DD-RSH-CAM gives a substitutional F impurity at the Ge site in zinc-blende Ge0.5Si0.5 (F-43m, cubic) (remark: unreliable, as a larger cell changes the relaxation energy greatly) a mean phonon energy (electron capture at charge 0) of 17 meV.

PBEsol (partly with r2SCAN force constants) + T-matrix and Boltzmann transport gives a substitutional Ca impurity at the Si site in beta-Si3N4 (q = -2, defect density 1×10²⁰ cm⁻³, RTA at 300 K, without phonon-carrier scattering) (remark: the same calculation in r2SCAN missed its lab check on dopants that give free carriers; the defect's scattering is probably a little low; this method makes the pure crystal's conductivity far too high) a phonon frequency (below which 50% of the heat is carried) of 3.9 THz and a phonon mean free path (below which 50% of the heat is carried) of 56 nm.

DD-PBE0 on HSE06 geometries gives a missing N atom in wurtzite AlN (P63mc, hexagonal) (charge +2, spin 1/2, about C3v symmetry, nucleus: Al with 4 N at 1.87 to 1.92 Å, 2.97 Å from the atom with the most spin, mean of 6 alike) (remark: the sign means little, as η is near 1) a quadrupole coupling eQVzz/h of ²⁷Al of 3.20 MHz.

r2SCAN meta-GGA gives Si at the coincidence interface of Mo(110) with Si-terminated 3C-SiC(111) (solute coverage 1 atom per 0.84 nm², 6:5 coincidence cell, 19.5° rotation, SiC strained 2.3% and 0.2%) (remark: not checked against measurements; an idealized interface, with no sites tried inside the SiC) a segregation energy from a substitutional site in bulk Mo (negative if bound) (most stable site) of -0.46 eV.

r2SCAN meta-GGA gives a substitutional Ge impurity at the Sn site in rutile SnO2 (P42/mnm, tetragonal) a Bader charge of the Ge atom (defect charge 0) of 2.53 e.

optB86b-vdW on r2SCAN geometries gives a Co interstitial in V2AlC (P63/mmc, hexagonal) (remark: not checked against measurements) a solution energy (against bulk Co) of 1.98 eV.

r2SCAN meta-GGA gives a Ga atom (neighbours O at 1.88, 1.95, 1.99 and 1.99 Å; H at 1.68 Å; nearest metal Ga at 2.80 Å; 1.68 Å from the defect) at an O vacancy holding one H (charge -1; as H on metal; the missing O was bonded to 1 In, 1 Ga and 2 Zn; nearest metals Ga at 1.9 Å, In at 2.2 Å, Zn at 2.2 Å, Zn at 2.7 Å and Zn at 3.6 Å) in amorphous InGaZnO4 (cooled at 270 K/ps) (remark: such values missed their lab check; a learned potential made the glass; it may ionize in a larger cell; metals trap two of the electrons, and in HSE06 such forms are almost never as stable as charge +1; the sign means little, as η is near 1) a quadrupole coupling C_Q of ⁷¹Ga of -7.7 MHz and a field-gradient asymmetry η of 0.95.

HSE06 hybrid DFT predicts that a substitutional C impurity at the O site paired with a substitutional C impurity at the O site in α-quartz SiO2 (P3221, trigonal) (charge +1, spin 1/2, about C1 symmetry, nucleus: O with 2 Si at 1.57 to 1.64 Å, 2.87 Å from the atom with the most spin) (remark: this charge is never the stable one) has a principal ¹⁷O hyperfine value (smallest in size) of 3.74 MHz, a principal ¹⁷O hyperfine value (middle in size) of 3.96 MHz, a principal ¹⁷O hyperfine value (largest in size) of -16.6 MHz and a core-polarization part of the isotropic ¹⁷O hyperfine coupling of 5.34 MHz.

PBE0-D3(BJ)/SMD//B3LYP-D4 with no outer waters gives [Ru(H2O)6]³⁺(aq) + C4H13N3(aq) ⇌ [Ru(C4H13N3)(H2O)3]³⁺(aq) + 3 H2O (ligand, in any protonation state: diethylenetriamine) (remark: the same calculation in ωB97M-V/SMD missed its lab check; the method's mean absolute error on like measurements is 8.8 log units) a log10 of the binding constant at 25 °C of 46.2.

HSE06 hybrid DFT predicts that one N atom replacing one O atom in amorphous In-Ga oxide (In:Ga atomic ratio 3:1) (O site, original bond lengths 1.85 Å (Ga) and 2.17, 2.31, 2.32 Å (In)) (remark: a learned potential made the glass; not checked against measurements, and a related check on crystals missed; the RPA puts such levels lower in energy; one site in one model; includes a lasting rearrangement of the glass) has a transition level below conduction band (+1/-1) of 0.63 eV.

scalar-relativistic CCSD(T) gives an isolated pair of neutral He and Ir atoms (lowest electronic state found, head-on collision, by centre-of-mass energy) (remark: not checked against measurements; lacks spin-orbit coupling, which matters here) a distance of closest approach (at 1 eV) of 1.740 Å, a distance of closest approach (at 3 eV) of 1.315 Å, a distance of closest approach (at 10 eV) of 1.091 Å, a distance of closest approach (at 30 eV) of 0.887 Å and a distance of closest approach (at 100 eV) of 0.661 Å.

optB88-vdW//rev-vdW-DF2 gives the dissociation of adsorbed MoOBr into adsorbed MoO and Br on Mo/N-terminated β-Mo2N(001) (remark: the same calculation in rev-vdW-DF2 missed its lab check; the saddle has no imaginary mode on a rigid slab) an activation barrier from the adsorbed reactant of 0.73 eV.